triclinic ordered Hf0.875Zr0.125O2 (space group No. 1), N_O, Wyckoff 1a (0.68, 0.43, 0.3), at the chemical potential limit that most favors the defect | r2SCAN with HSE06 band edges (remark: further charges may be stable) | formation energy with Fermi level at valence band top (charge 0) 2.49 eV | formation energy with Fermi level at valence band top (charge -1) 4.08 eV